Computed values

| crystal | space group | system | functional | remark | surface energy [J/m2] | lab value |
|---|---|---|---|---|---|---|
| (100) ordered Ba0.5Sr0.5Si2 surface | I-4m2 | thickness t = 9.0 Å | GGA-PBEsol | - | 0.84 | - |
| (11-20) ZnSiN2 surface | R-3m | thickness t = 7.1 Å | RPBE | doubtful: it includes the strain energy of another functional's geometry | 2.06 | - |
| (100) Ni2Au surface | C2/m | thickness t = 6.5 Å | EAM (force field) | - | 1.13 | - |
| (0001) CoAlO3 surface | R-3 | thickness t = 8.6 Å | TPSS | doubtful: it includes the strain energy of another functional's geometry | 1.55 | - |
| LiNiO2 | I41/amd | (001) surface, 6.3 Å film | PET-OMAD-S (machine-learned potential) | - | 1.39 | - |
| GaAlNP | P3m1 | (11-20) surface, 5.3 Å film | RPBE | doubtful: it includes the strain energy of another functional's geometry | 0.60 | - |
| (001) GaAl2 surface | I4/mmm | thickness t = 17.6 Å | DFT-LDA | doubtful: it includes the strain energy of another functional's geometry | 1.12 | - |
| (100) CeRuPO surface | P4/nmm | thickness t = 7.9 Å | MACE-MPA-0 (machine-learned potential) | - | 1.43 | - |
| (110) B2 CoAl surface | - | thickness t = 8.0 Å | GGA-PBEsol | - | 2.45 | - |
| (100) CaBe2Ge2 surface | P4/nmm | thickness t = 6.1 Å | SevenNet-0 (machine-learned potential) | - | 0.72 | - |
| (11-20) HfMoN2 surface | P-6m2 | thickness t = 8.9 Å | vdW-DF-C09 | doubtful: it includes the strain energy of another functional's geometry | 2.04 | - |
| (010) ordered In0.5Ga0.5P0.5As0.5 surface | Cm | thickness t = 6.2 Å | PBE+D3 | doubtful: it includes the strain energy of another functional's geometry | 0.66 | - |
| (010) ordered MgS0.5Te0.5 surface | Cm | thickness t = 8.7 Å | GGA-PBE | - | 0.31 | - |
| (11-20) ordered AlP0.5As0.5 surface | P3m1 | thickness t = 5.9 Å | PET-MAD-S 1.6 (machine-learned potential) | - | 0.86 | - |
| HgMgSeTe | R3m | (11-20) surface, 6.7 Å film | MACE-MPA-0+D3(BJ) (machine-learned potential) | - | 0.37 | - |
| (11-20) Nb2CoCuSn2 surface | P3m1 | thickness t = 8.7 Å | GGA-PBE | doubtful: it includes the strain energy of another functional's geometry | 1.24 | - |
| (110) FePtNi2 surface | Pmmm | thickness t = 8.4 Å | GGA-PBEsol | - | 2.06 | - |
| InGaTe2 | R-3m | (11-20) surface, 8.5 Å film | r2SCAN+SOC | doubtful: it includes the strain energy of another functional's geometry | 0.16 | - |
| (10-10) hexagonal ZnSe surface | - | thickness t = 3.4 Å | GGA-PBEsol | - | 0.31 | ZnSe (F-43m): surface energy 0.6 J/m² ((110) face, fracture energy, fracture experiments) |
| (100) MoGeSi surface | I4mm | thickness t = 4.9 Å | GGA-PBE | - | 2.10 | - |
| (10-10) CsC8 surface | P6/mmm | thickness t = 17.2 Å | PET-OMat-S (machine-learned potential) | - | 2.31 | - |
| (11-20) SnPb3C2Ge2 surface | P3m1 | thickness t = 4.1 Å | GGA-PBE | - | 0.39 | - |
| (0001) dhcp Pd surface | - | thickness t = 11.3 Å | GGA-PBEsol | - | 1.65 | Pd (fcc, Fm-3m): mean surface energy 2.1 J/m² |
| Sc2In2AlN5 | C2/m | (100) surface, 4.6 Å film | MACE-MPA-0 (machine-learned potential) | - | 2.11 | - |